First-principles data

r2SCAN+rVV10 + transition-state theory with a kT/h prefactor gives Si dangling bond with two Si and one O back bonds near the Si(001)/HfSiO4 interface (0.7 Å into the Si from interface 1, the upper (001) face of Si against HfSiO4, total charge 0, reaction: Si-H + HCl → Si-Cl + H2) (remark: one path at one site in one model; the products have a lower arrangement; not checked against measurements) a log10 of the ZPE-corrected reverse rate constant in s⁻¹ at 125 °C of -5.6 and a log10 of the ZPE-corrected reverse rate constant in s⁻¹ at 400 °C of 2.2.
HISS + transition-state theory with a kT/h prefactor gives a regular Ga-O bond near the interface of SiO2-covered polar GaN faces (0.0 Å into the GaN from interface 1, the Ga face, (0001), of GaN against SiO2, total charge 0, reaction: Ga-O + H2 → Ga-H + H-O) (remark: one path at one site in one model; an end point may not be fully relaxed; not checked against measurements) a log10 of the ZPE-corrected reverse rate constant in s⁻¹ at 125 °C of 0.6 and a log10 of the ZPE-corrected reverse rate constant in s⁻¹ at 400 °C of 5.9.
RPBE + transition-state theory with a kT/h prefactor gives a regular Si-Si bond near the interface of SiO2 on Si(001) (model 2) (1.9 Å into the Si from interface 1, total charge 0, reaction: Si-Si + HF → Si-F + H-Si) (remark: one path at one site in one model; an end point may not be fully relaxed; not checked against measurements) a log10 of the ZPE-corrected reverse rate constant in s⁻¹ at 125 °C of -11.6 and a log10 of the ZPE-corrected reverse rate constant in s⁻¹ at 400 °C of -1.3.